reaction ring-C6* → chain-C6* on Al/Co-terminated CoAl(110), chain-C6: a chain of bare carbon atoms, ring-C6: a ring of bare carbon atoms / rev-vdW-DF2 (remark: not checked against measurements) / reaction energy (each species adsorbed separately) -1.61 eV
gas-phase dissociation RhCp(CO)(NCMe)⁻ (rearranged) → Rh(CO)(NCMe) + Cp⁻, NCMe: acetonitrile / ωB97M-V//ωB97X-D3(BJ) (remark: not checked against measurements) / dissociation energy at 0 K 1.64 eV
interstitial O in amorphous Ga2O3, at a site where it rests at charge 0 as a peroxide ion, with O bonded to Ga at 1.89 Å, Ga at 2.02 Å, and O bonded to Ga at 1.88 Å, Ga at 2.05 Å / HISS (remark: a learned potential made the glass; not checked against measurements, and a related check on crystals missed; a single hole may be bound too weakly; one site in one model) / transition level below conduction band (0/-1) 1.62 eV / transition level below conduction band (-1/-2) 2.78 eV / transition level above valence band (0/-1) 2.86 eV / transition level above valence band (-1/-2) 1.71 eV
amorphous In-Zn oxide (In:Zn = 2:1), O atom (neighbours In at 2.13 Å (which has 6 O), In at 2.13 Å (4 O), In at 2.14 Å (6 O), In at 2.31 Å (6 O); 3.58 Å from the defect) at an O vacancy (charge +1; the missing O was bonded to 4 In; nearest metals In at 2.0 Å, In at 2.3 Å, In at 2.4 Å, In at 2.8 Å and Zn at 3.7 Å) / r2SCAN (remark: not checked against measurements; a learned potential made the glass; the structure isn't a minimum in HSE06; it may ionize in a larger cell; this form is never the stable one in HSE06) / isotropic ¹⁷O hyperfine coupling -40.1 MHz / principal ¹⁷O hyperfine value (smallest in size) -33.6 MHz / principal ¹⁷O hyperfine value (middle in size) -33.8 MHz / principal ¹⁷O hyperfine value (largest in size) -52.9 MHz
gas-phase reaction Hf(CH3O)3Cp + cyclo[OSiH2OSiH2OSiH2] → Hf(OSiH2OSiH2OSiH2(cyclo[CHCHCHCHCH]))(CH3O)3, second reactant: a molecular model of a siloxane ring of three Si; surface modeled: silica / transition-state theory with Eckart tunneling on r2SCAN-D4//ωB97X-D3(BJ) (remark: not checked against measurements) / log10 of the rate constant in cm³ molecule⁻¹ s⁻¹ (100 °C, high-pressure limit) -33.5 / log10 of the rate constant in cm³ molecule⁻¹ s⁻¹ (200 °C, high-pressure limit) -29.8 / log10 of the rate constant in cm³ molecule⁻¹ s⁻¹ (300 °C, high-pressure limit) -27.4 / log10 of the rate constant in cm³ molecule⁻¹ s⁻¹ (400 °C, high-pressure limit) -25.6
4-layer WSe<sub>2</sub> with AbA CaC AcA CbC stacking, stacking listed bottom to top, anions in uppercase / r2SCAN+rVV10 (remark: not checked against measurements) / mean electrostatic potential at layer 2's atoms minus layer 1's (from the bottom) 53.8 mV / electron transfer upward from layer 1 to layer 2 -1.48 ×10¹² cm⁻² / mean electrostatic potential at layer 3's atoms minus layer 2's (from the bottom) 0.0 mV / electron transfer upward from layer 2 to layer 3 0.00 ×10¹² cm⁻² / mean electrostatic potential at layer 4's atoms minus layer 3's (from the bottom) -53.8 mV / electron transfer upward from layer 3 to layer 4 1.48 ×10¹² cm⁻²
reduced-density amorphous InGaZnO<sub>4</sub> (ρ = 4.75 g cm⁻³), In atom (bonded to 4 O at 2.01 to 2.10 Å), no defects, quench #2 / HSE06 on r2SCAN geometries (remark: such values missed their lab check, which had only other elements; a learned potential made the glass) / quadrupole coupling C_Q of ¹¹⁵In -121 MHz
amorphous HfO<sub>2</sub> surface with an OH density of 6.7 nm⁻², reaction [C4H10O3P]H* + Ru(EtCp)2 → [C4H10O3P]Ru(EtCp)* + EtCpH (Ru(EtCp)2 = bis(ethylcyclopentadienyl)ruthenium) at a full inhibitor layer of butylphosphonic acid (bound by BuPO3H2 + OH* → PC4H10O3* + H2O; 3.3 per nm²), 1.19 nm² surface unit cell / r2SCAN+rVV10 (remark: not checked against measurements; one patch of a glass that a learned potential made) / reaction energy (from the separated reactants to the adsorbed products) 0.88 eV / reaction energy (from the separated reactants to the separated products) 1.79 eV
amorphous SiO<sub>2</sub> surface with an OH density of 4.1 nm⁻², reaction [C4H12NSi]* + Mo(CO)6 → [C4H12NSi]Mo(CO)5* + CO at a full inhibitor layer of bis(dimethylamino)dimethylsilane (bound by SiMe2(NMe2)2 + H* → SiC4H12N* + C2H7N; 2.1 per nm²), 1.45 nm² surface unit cell / r2SCAN+rVV10 (remark: not checked against measurements; one patch of a glass that a learned potential made; the slab has a lower form) / transition-state energy (relative to the separated reactants) 1.02 eV / activation barrier (from the adsorbed state) 1.57 eV / reaction energy (from the separated reactants to the adsorbed products) 0.30 eV / reaction energy (from the separated reactants to the separated products) 0.32 eV
regular O atom near the a-Al<sub>2</sub>O<sub>3</sub>/a-InGa<sub>3</sub>Zn<sub>2</sub>O<sub>8</sub> interface, 1.6 Å into the amorphous InGa3Zn2O8 from interface 2, total charge +1, reaction: O-H → H on another O, sought towards the channel's middle / HSE06 (remark: one path at one site in one model; the products have a lower arrangement; not checked against measurements) / reverse barrier 0.05 eV / reaction energy (final less initial state) 0.55 eV
clean α-Al<sub>2</sub>O<sub>3</sub>(0001), F atom (in F4Mo; bonded to Mo; one of 3 alike) of reacted MoF6 (split into F4Mo (on Al and O) and 2 × F (on Al)), adsorbed at a surface density of 0.73 × 10¹⁴ per cm² / r2SCAN+rVV10 (remark: other products may be lower) / bond length F-Mo 1.83 Å / height above the adsorbate-free surface's top heavy atom 2.2 Å
CH on Rh(111) with 2.0 preadsorbed CN per nm², 1.01 nm² surface supercell / rev-vdW-DF2 / net Bader charge on the adsorbate -0.26 e / work function change on adsorption -0.16 eV / highest harmonic wavenumber of the adsorbate 2961 cm-1
clean (110) surface of molybdenum, reaction Mo(CO)6 → Mo(CO)5* + CO* at a full inhibitor layer of benzotriazole (bound by benzotriazole → C6H5N3*; 2.0 per nm²), 1.54 nm² surface unit cell / rev-vdW-DF2//r2SCAN+rVV10 (remark: not checked against measurements; a higher saddle may lie on the way; from a constrained structure, not a true saddle; the inhibitors move aside, over an unknown barrier) / transition-state energy (relative to the separated reactants) -0.87 eV / shift of the transition-state energy by the inhibitor (inhibited less uninhibited surface, each at its best site) 3.76 eV
amorphous indium-zinc oxide (1:3 In:Zn), O atom (bonded to 1 In and 3 Zn; 3.39 Å from the defect) at an O vacancy holding two H (charge +2; as one H on metal and a hydroxyl; the missing O was bonded to 3 In and 1 Zn; nearest metals Zn at 2.1 Å, In at 2.1 Å, In at 2.2 Å, In at 2.7 Å and Zn at 2.8 Å) / LAK on r2SCAN geometries (remark: such values missed their lab check; a learned potential made the glass) / quadrupole coupling C_Q of ¹⁷O 2.05 MHz
clean (001)-oriented C54 TiSi<sub>2</sub> surface, surface Ti atom (bonded to 7 Si, and to F of the adsorbate; level with the adsorbate-free surface's top heavy atom; one of 2 alike) beside reacted octafluorocyclobutane (split into F (on Ti), C4F5 (on Ti) and 2 × F (on Si and Ti)), adsorbed at a surface density of 0.64 × 10¹⁴ per cm² / r2SCAN on r2SCAN+rVV10 geometries (remark: the thin slab distorts; the surface is metastable, as it has a lower form; other products may be lower) / Bader charge of Ti (ground state) 1.32 e / Bader charge of Ti (with the core hole, counting its charge) 0.92 e
amorphous indium-zinc oxide (1:1 In:Zn), Zn atom (bonded to 4 O at 1.94 to 2.00 Å), no defects, quench #2 / r2SCAN with semicore states (remark: such values missed their lab check; a learned potential made the glass; the sign means little, as η is near 1) / quadrupole coupling C_Q of ⁶⁷Zn -17.6 MHz
the reaction CHCHCHCH* → CHCHCH* + CH* on Al-terminated θ-CuAl2(001) / harmonic transition-state theory on optB88-vdW//rev-vdW-DF2 (remark: the same calculation in rev-vdW-DF2 missed its lab check on barriers) / log10 of the forward rate constant in s⁻¹ (200 °C) 2.1 / log10 of the forward rate constant in s⁻¹ (300 °C) 4.1 / log10 of the forward rate constant in s⁻¹ (400 °C) 5.5 / log10 of the backward rate constant in s⁻¹ (300 °C, per site at unit coverages) -3.2
gas-phase oxidative addition WCp2 + SiH2Cl2 → WH(SiHCl2)Cp2 / transition-state theory with Eckart tunneling on r2SCAN-D4//ωB97X-D3(BJ) (remark: the same calculation in ωB97M-V missed its lab check on rates; part of the path wasn't followed, so the barrier may be higher; needs a change of spin, so may be far slower; overstated, as the saddle lies below the reactants; may be far slower at low pressure; strong spin-orbit coupling is left out) / log10 of the rate constant in cm³ molecule⁻¹ s⁻¹ (100 °C, triplet path, high-pressure limit) -14.5 / log10 of the rate constant in cm³ molecule⁻¹ s⁻¹ (200 °C, triplet path, high-pressure limit) -14.7 / log10 of the rate constant in cm³ molecule⁻¹ s⁻¹ (300 °C, triplet path, high-pressure limit) -14.8 / log10 of the rate constant in cm³ molecule⁻¹ s⁻¹ (400 °C, triplet path, high-pressure limit) -14.8
SiGe (F-43m) with In replacing 3.12% of the Ge atoms (7.3×10²⁰ cm⁻³), ordered alloy, periodically repeated neutral dopants, lattice constants fixed at the undoped r2SCAN values, no SOC / HSE06 on r2SCAN geometries (remark: this method missed its lab check) / calculated change in the band gap on doping (between the host-like band edges) -0.127 eV
4-atom ruthenium cluster supported on monolayer HfS<sub>2</sub> in the 1T phase, not reacted with the substrate / rev-vdW-DF2 (remark: the same calculation in r2SCAN+rVV10 missed its lab check; rests on an intact structure that is metastable against reacting with the surface; the flat form isn't level) / energy of the heaped or upright form less the flat-lying form 2.30 eV
gaseous Al(iBu)Cl2, name: dichloro(isobutyl)aluminium / PBE0-D3(BJ)//ωB97X-D3(BJ) / vertical ionization energy 9.97 eV / adiabatic ionization energy 9.07 eV
amorphous Ta2O5 with 4.7 OH per nm², HfCl4 adsorbed on a full inhibitor layer of ethanol (bound by EtOH + OH* → C2H5O* + H2O; 4.7 per nm²), less one molecule per cell,, 1.27 nm² cell / optB88-vdW//r2SCAN+rVV10 (remark: not checked against measurements; one patch of a glass that a learned potential made; the slab has a lower form) / molecular adsorption energy (negative if bound) -1.28 eV
monoclinic (P21/c) ZrO2 with Ba on 6.25% of the cation sites and compensating vacancies on 3.12% of the O sites, clamped to the polar phase's (001) plane at +2% biaxial strain, in its own lowest orientation, one quasi-random Zr30Ba2O62 cell / r2SCAN+rVV10 / mean Bader charge of Ba 1.54 e / mean Bader charge of Zr 2.67 e / mean Bader charge of O -1.34 e
Si (Fd-3m, cubic), Si PKA, PKA coordinated by 4 Si, 144-atom supercell, 0 K, recoil direction [1 -0.62 0.12], 43° from the direction to a bonded neighbor, impact parameter 1.0 Å with the Si atom 3.7 Å ahead, single trajectory, PKA energy 17.2 eV / r2SCAN molecular dynamics / distance of the struck atom from its site (at 37.35 fs) 2.89 Å / distance of the struck atom from its site (at 55.55 fs) 3.28 Å